DFT results

Within r2SCAN-D4/SMD//B3LYP-D4, the aqueous cleavage of the Ge-Si bond of GeH3-SiH3 (a cluster model of SiGe) by OH⁻ (3 further explicit waters, etchant at 1 mol/L, direct path with no adduct) (remark: this method missed its lab check; the change with temperature is unreliable; ωB97M-V's barriers for Ge and SiGe are far above those from measured etch rates) is found to have a log₁₀(k_TST/s⁻¹) per bond (80 °C, [etchant] = 1 M) of -5.5.
Si–O bond cleavage in the silicon cluster model SiH(SiH3)2-OH by H3PO4 in aqueous solution (3 further explicit waters, etchant at 1 mol/L, direct path with no adduct) was studied in ωB97M-V/C-PCM//B3LYP-D4 (remark: this method missed its lab check; the change with temperature is unreliable), where its log₁₀(k_TST/s⁻¹) per bond (80 °C, [etchant] = 1 M) equals 2.1 and its log₁₀(k_TST/s⁻¹) per bond (160 °C, [etchant] = 1 M) equals 2.2.
Within ωB97M-V/C-PCM//B3LYP-D4, the aqueous cleavage of the Al-N bond of Al(OH)2(H2O)-NHAl(OH)2(H2O) (a cluster model of AlN) by H2O2 (keeping its O-O bond) (3 further explicit waters, etchant at 1 mol/L, a path on which the metal first binds the new group) (remark: this method missed its lab check; the change with temperature is unreliable; the metal has fewer neighbors than in many solids, so may react far more easily than its film; the metal may hold too few waters; ωB97M-V's barriers on metals are below measured ones; forms with a further bridge, which can be much lower, were left out) is found to have a log₁₀(k_TST/s⁻¹) per bond (80 °C, [etchant] = 1 M) of 5.2.
the aqueous cleavage of the Si-O bond of Si(OH)3-OH by two HF (3 further explicit waters, etchant at 1 mol/L, its parts already together, associative path) was studied in DLPNO-CCSD(T)/CBS//B3LYP-D4 plus ωB97M-V/SMD solvation (remark: this method missed its lab check; the change with temperature is unreliable), where its lg(k/s⁻¹) per bond from Eyring theory at 80 °C and c(preassociated etchant) = 1 mol/L equals 1.6.
the aqueous cleavage of the Ga-O bond of [Ga(OH)3-OSi(OH)3]⁻ (a cluster model of a silicate of Ga) by H2O2 (keeping its O-O bond) (3 further explicit waters, etchant at 1 mol/L, a path on which the metal first binds the new group) was studied in LC-ωPBE-D3(BJ)/SMD//B3LYP-D4 (remark: this method missed its lab check; the change with temperature is unreliable; the metal has fewer neighbors than in many solids, so may react far more easily than its film; the metal may hold too few waters; ωB97M-V's barriers on metals are below measured ones; forms with a further bridge, which can be much lower, were left out), where its log₁₀(k_TST/s⁻¹) per bond (80 °C, [etchant] = 1 M) equals 0.9.
silicon oxidation by aqueous H2O2 in the cluster approximation (Si-Si bond of SiH(OH)2-SiH3) (3 further explicit waters, etchant at 1 mol/L, multistep oxidation) was studied in LC-ωPBE-D3(BJ)/SMD//B3LYP-D4 (remark: this method missed its lab check; the change with temperature is unreliable), where its log₁₀(k_TST/s⁻¹) per bond (80 °C, [etchant] = 1 M) equals -6.6.
Within ωB97M-V/C-PCM//B3LYP-D4, the aqueous cleavage of the In-N bond of In(OH)2(H2O)-NHIn(OH)2(H2O) (a cluster model of InN) by OH⁻ (3 further explicit waters, etchant at 1 mol/L, hydrolysis) (remark: this method missed its lab check; the change with temperature is unreliable; the metal has fewer neighbors than in many solids, so may react far more easily than its film; the metal may hold too few waters; ωB97M-V's barriers on metals are below measured ones; forms with a further bridge, which can be much lower, were left out) is found to have a log₁₀(k_TST/s⁻¹) per bond (80 °C, [etchant] = 1 M) of 5.3.
Within ωB97M-V/C-PCM//B3LYP-D4, the aqueous cleavage of the Ga-P bond of Ga(OH)2(H2O)-PH2 (a cluster model of GaP) by OH⁻ (2 further explicit waters, etchant at 1 mol/L, hydrolysis) (remark: this method missed its lab check; the change with temperature is unreliable; the metal has fewer neighbors than in many solids, so may react far more easily than its film; the metal may hold too few waters; ωB97M-V's barriers on metals are below measured ones) is found to have a log₁₀(k_TST/s⁻¹) per bond (80 °C, [etchant] = 1 M) of -1.6.